First-principles data

HSE06 hybrid DFT gives the As_{Si} defect in Sn3Ge8Si (P3m1, No. 156) (1-in-4 replacement) (remark: doubtful: it includes the strain energy of another functional's geometry) a substitution energy of 0.14 eV.